Within GGA-PBEsol, tetragonal NiAu (space group P4/mmm) (spin-restricted) (remark: doubtful: it includes the strain energy of another functional's geometry) is found to have a total energy relative to the FM-initialised calculation of 1.29 meV per Ni atom.
rhombohedral PtNi3 (space group R-3m) (spin-restricted) was studied in GGA-PBEsol, where its total energy relative to the FM-initialised calculation equals 53.93 meV per Ni atom.
Within PBEsol+U, monoclinic NiWO4 (space group P2/c) (spin-restricted) (remark: doubtful: it includes the strain energy of another functional's geometry) is found to have a total energy relative to the FM-initialised calculation of 2234 meV per Ni atom.
calcite-type NiCO3 (ferromagnetic (10-10) sheets with alternating magnetization) was studied in GGA-PBEsol (remark: doubtful: it includes the strain energy of another functional's geometry), where its total energy relative to the FM-initialised calculation equals -20.36 meV per Ni atom.
Within DFT-LDA, orthorhombic NaNiO2 (space group Cmcm) (spin-restricted) (remark: doubtful: it includes the strain energy of another functional's geometry) is found to have a total energy relative to the FM-initialised calculation of 118.4 meV per Ni atom.
Within PW91, rhombohedral PdNi4 (space group R-3m) (spin-restricted) (remark: doubtful: it includes the strain energy of another functional's geometry) is found to have a total energy relative to the FM-initialised calculation of 63.86 meV per Ni atom.
Within GGA-PBEsol, monoclinic Pt3Ni4 (space group C2/m) (spin-restricted) (remark: doubtful: it includes the strain energy of another functional's geometry) is found to have a total energy relative to the FM-initialised calculation of 52.78 meV per Ni atom.
hcp Ni (space group P6_3/mmc) (spin-restricted) was studied in GGA-PBEsol, where its total energy relative to the FM-initialised calculation equals 49.40 meV per Ni atom.